Calculations on intermetallic BaRhPdBi2 in P21/m, #11 with PBEsol yield a Debye temperature from elastic constants of 180.1 K.
With N12, we obtain for P substituting for S (site 3 of 5) in Sn4S5SeTe2 in Pm (1 in 10) a density of states N(E) averaged over approximately E_F ± 0.4 eV of 0.231 states/eV per atom.
With r2SCAN, we obtain for intermetallic ZrTi3Mn2 in P4/mmm, #123 a lattice constant a of 3.009 angstrom, a c lattice constant of 10.24 angstrom, a mass per unit volume of 6.175 g cm⁻³, an average nearest-neighbor distance ⟨d_NN⟩ of 2.607 angstrom and an average distance from Zr to its 12 nearest neighbors of 3.080 angstrom.
Calculations on V3CrMn in C2/c with SOGGA yield a density of states N(E) averaged over approximately E_F ± 0.4 eV of 0.811 states/eV per atom.
With LDA, we obtain for a 2D sheet of In2Po5 in C2/m, #12 (1 layer) a cleaving energy of 0.28 J m⁻².
With r2SCAN, we obtain for a (100)-oriented surface of titanium niobium germanide TiNb2Ge2 in P4/mbm, #127 (6.7 Å film) a density of states N(E) averaged over approximately E_F ± 0.2 eV of 1.015 states/eV per atom.
With MACE-MPA-0 (machine-learned potential), we obtain for intermetallic Ti4Co5Ir3 in Pm, #6 (remark: doubtful: it relaxed to a cell whose proportions differ from the given one's by over 8%) a transverse elastic wave velocity in the polycrystal of 2.414 km/s and a Debye temperature from elastic constants of 342.0 K.
With MS-PBEl, we obtain for Au substituting for Ag in Zr2AgSe4 in I41/amd (1 in 4) a density of states N(E) averaged over approximately E_F ± 0.4 eV of 0.433 states/eV per atom.
With r2SCAN+SOC, we obtain for a neutral Ti vacancy (next to 10 Si) in Ti3VGeSi7 in P2 (36-atom cell, from the pure elements) (remark: doubtful: it includes the strain energy of another functional's geometry) a formation enthalpy of 3.99 eV.
Calculations on Sc2Ru6B in Fm-3m with HSE06 yield a density of states N(E) averaged over approximately E_F ± 0.4 eV of 0.791 states/eV per atom.
Calculations on intermetallic CaAg3Ga3 in P21/m, #11 with r2SCAN yield a density of states N(E) averaged over approximately E_F ± 0.4 eV of 0.346 states/eV per atom.
With MACE-MPA-0 (machine-learned potential), we obtain for MnFe2Pd3Ni3 in R32 a mean atomic volume of 13.3 Å³/atom.
With r2SCAN+rVV10, we obtain for Ni substituting for Co (next to 6 Co, 2 Ge and 3 Si) in Co7Ge3Si in P3m1 (1 in 21) a largest local spin magnetic moment μ_spin of 1.814 Bohr magnetons.
With PBEsol, we obtain for BaPtO3 in P63mc a mean atomic volume of 15.4 Å³/atom.
With MS1, we obtain for Be substituting for Al (site 2 of 2) in D022 VAl3 in I4/mmm (1 in 27) (remark: doubtful: it includes the strain energy of another functional's geometry) an energy of substitution of 0.62 eV.
Calculations on a neutral O vacancy (site 4 of 6) in Hf3ZrO8 in Amm2 (24-atom cell) with HSE06 yield a calculated largest E_g near the Fermi energy of 3.387 eV and a calculated ε(lowest unoccupied) − ε(highest occupied) of 2.320 eV.
Calculations on Ba2Pd4GaSb3 in P-4m2 with BEEF-vdW yield a density of states N(E) averaged over approximately E_F ± 0.4 eV of 0.552 states/eV per atom.
Calculations on the neutral selenium vacancy in francium titanium selenide Fr4TiSe4 in I-42m, #121 (36-atom cell) with M06-SX yield a calculated largest E_g near the Fermi energy of 1.695 eV and a calculated ε(lowest unoccupied) − ε(highest occupied) of 1.040 eV.
Calculations on a (100)-oriented surface of intermetallic HfNbAu in P4/nmm, #129 (5.1 Å film) with MS0 yield a density of states N(E) averaged over approximately E_F ± 0.2 eV of 1.040 states/eV per atom.
Calculations on In substituting for Zn (site 3 of 3) in Ba4PdZn3 in Pmm2 (1 in 12) with r2SCAN+SOC (remark: doubtful: it includes the strain energy of another functional's geometry) yield an energy of substitution of -0.69 eV.
With HSE12, we obtain for BeZnSi2P4 in Ama2, #40 a calculated band gap of 0.71 eV.
With r2SCAN, we obtain for AlB2-type TaB2 in P6/mmm, #191 a density of states N(E) averaged over approximately E_F ± 0.4 eV of 0.321 states/eV per atom.
With r2SCAN, we obtain for a (10-10)-oriented surface of Ti3Ni3GeSi2 in P-62m, #189 (15.8 Å film) a calculated band gap of 0.00 eV.
Calculations on the (010) surface of La2AgF8 in C2/m (16.9 Å film) with r2SCAN yield a WF of 6.20 eV.
Calculations on the (10-10) surface of Sc2SiSe in R-3m (10.9 Å film) with r2SCAN yield an average nearest-neighbor distance ⟨d_NN⟩ of 2.625 angstrom, a z_max − z_min of the slab's atomic positions of 10.10 angstrom and a closest atom–atom distance of 2.478 angstrom.
Calculations on a (010)-oriented surface of yttrium zirconium nitride YZr5N6 in C2/m, #12 (4.9 Å film) with HSE06 yield a calculated band gap of 0.00 eV.
With PET-OMat-S (machine-learned potential), we obtain for the neutral tellurium vacancy (site 2 of 3) in HfPt3Se5Te3 in P3m1, #156 (36-atom cell, from the pure elements) (remark: doubtful: it includes the strain energy of another functional's geometry) a formation enthalpy of 2.26 eV.
Calculations on a neutral titanium antisite on the silver site in intermetallic TiAgAl2 in P4/mmm, #123 (32-atom cell, from the pure elements) with PBEsol yield a formation enthalpy of 0.05 eV.
With LDA, we obtain for gallium-site cadmium in intermetallic Ti3Zn2Ga in C2/m, #12 (1 in 6) (remark: doubtful: it includes the strain energy of another functional's geometry) an energy of substitution of 1.32 eV.
With HISS, we obtain for a (100)-oriented surface of intermetallic Fe3Al in I4/mmm, #139 (6.0 Å film) (remark: doubtful: the run may have ended in a false, metastable or unconverged electronic or spin state) a net magnetic moment μ of 2.11 μ_B/atom.
Calculations on GaAlSb2 in C222 with PET-OMat-S (machine-learned potential) yield an enthalpy of formation of 0.05 eV/atom.
Calculations on tantalum-site niobium in 2H-TaSe2 (1 in 8) with mBEEF (remark: doubtful: the cells may differ in a second way, such as a distortion that only some of them made, so their differences needn't come from the stated change) yield a density of states N(E) averaged over approximately E_F ± 0.4 eV of 0.589 states/eV per atom.